r2SCAN gives a Pt_Co center in tetragonal Co1 Ge2 Ru1 Sr1 (I-4m2) (substitution level 1/5) a length of lattice vector a of 4.165 Å, a unit-cell edge length c of 10.71 Å, a mean distance between the dopant and its 4 nearest neighbours of 2.515 Å and a ΔV/V (per-atom volumes) of 0.996 %.
HSE06 gives a Zr_Ti center in orthorhombic barium titanium oxide (8.33% Zr-doped) a length of lattice vector a of 3.966 Å, a b of 5.723 Å, a unit-cell edge length c of 5.757 Å, a mean distance between the dopant and its 6 nearest neighbours of 2.094 Å and a ΔV/V (per-atom volumes) of 0.964 %.
PBEsol predicts that trigonal Co1 Ni3 Ru2 (P3m1) has a length of lattice vector a of 2.592 Å, a unit-cell edge length c of 11.99 Å, a mass density of 10.40 g/cm3, a mean nearest-neighbour distance of 2.470 Å and a shortest interatomic distance of 2.428 Å.
r2SCAN predicts that monoclinic Ba2 Cu4 Zn5 (C2/m) has a length of lattice vector a of 12.97 Å, a b of 5.490 Å, a unit-cell edge length c of 7.860 Å, a mass density of 6.380 g/cm3, a mean nearest-neighbour distance of 2.578 Å and an interaxial angle β in the conventional cell of 127.3 degrees.
r2SCAN predicts that tetragonal Cr1 O4 Pd1 (I41md) has a length of lattice vector a of 6.317 Å, a unit-cell edge length c of 6.012 Å, a mass density of 6.159 g/cm3, a mean nearest-neighbour distance of 1.911 Å and a shortest interatomic distance of 1.900 Å.
r2SCAN gives a Cu_Ir center in trigonal Ge2 Ir3 Sc3 Si1 (P31m) (substitution level 1/9) a length of lattice vector a of 6.658 Å, a unit-cell edge length c of 3.763 Å, a mean distance between the dopant and its 12 nearest neighbours of 2.824 Å and a ΔV/V (per-atom volumes) of -0.029 %.
r2SCAN+rVV10 predicts that an As_Sb center in rhombohedral Sb2 Se2 Te1 (R-3m) (substitution level 1/14) has a length of lattice vector a of 4.114 Å, a unit-cell edge length c of 29.78 Å, a mean distance between the dopant and its 6 nearest neighbours of 2.906 Å and a ΔV/V (per-atom volumes) of -0.077 %.
Experimentally, Sr2CoMoO6 (I4/m) has a = 5.565, c = 7.948 Å (tetragonal double perovskite, 298 K, neutron powder diffraction). r2SCAN predicts that double perovskite Sr2CoMoO6 (I4/m) (remark: not the ground state) has a length of lattice vector a of 5.489 Å and a unit-cell edge length c of 8.113 Å.
HSE06 gives a Mo_Si center in tetragonal Ba3SiO5 (tribarium silicate) (I4/mcm) (substitution level 1/4) a length of lattice vector a of 7.283 Å, a unit-cell edge length c of 11.58 Å, a mean distance between the dopant and its 4 nearest neighbours of 1.880 Å and a ΔV/V (per-atom volumes) of 2.452 %.
r2SCAN gives rhombohedral Ir2 Pd1 Sc4 Zn1 (R-3m) a length of lattice vector a of 4.600 Å and a unit-cell edge length c of 22.58 Å.
PBEsol predicts that a Ga_In center (site 4 of 6) in monoclinic As2 In6 N1 P3 (Cm) (8.33% Ga-doped) has a length of lattice vector a of 15.17 Å, a b of 4.061 Å, a unit-cell edge length c of 9.675 Å, a mean distance between the dopant and its 4 nearest neighbours of 2.284 Å and a ΔV/V (per-atom volumes) of -1.885 %.
r2SCAN gives a Cs_K center in monoclinic H3 K1 O2 (P21/c) (substitution level 1/8) a length of lattice vector a of 5.867 Å, a b of 5.828 Å, a unit-cell edge length c of 7.953 Å, a mean distance between the dopant and its 18 nearest neighbours of 3.062 Å and a ΔV/V (per-atom volumes) of 4.091 %.
PBEsol gives monoclinic N6 Sc5 Zr1 (C2/m) a length of lattice vector a of 5.485 Å, a b of 9.499 Å, a unit-cell edge length c of 5.484 Å, a mass density of 4.931 g/cm3, a mean nearest-neighbour distance of 2.233 Å and an interaxial angle β in the conventional cell of 109.5 degrees.
r2SCAN gives a Re_Ru center in K2NiF4-type SRO214 (substitution level 1/5) a length of lattice vector a of 3.882 Å, a unit-cell edge length c of 12.75 Å, a mean distance between the dopant and its 6 nearest neighbours of 1.933 Å and a ΔV/V (per-atom volumes) of 1.272 %.
r2SCAN predicts that Sn substituting for In in Pt8In2P (Cmmm) (1 in 6) has a length of lattice vector a of 5.618 Å, a b of 5.619 Å, a unit-cell edge length c of 11.10 Å, a mean distance between the dopant and its 12 nearest neighbours of 2.843 Å and a ΔV/V (per-atom volumes) of 0.079 %.
r2SCAN gives Cr substituting for Zr (8-fold site) in Mn5Si3-type Zr5Si3 (P63/mcm) (1 in 20) a length of lattice vector a of 7.946 Å, a unit-cell edge length c of 5.516 Å, a mean distance between the dopant and its 8 nearest neighbours of 2.697 Å and a ΔV/V (per-atom volumes) of -2.260 %.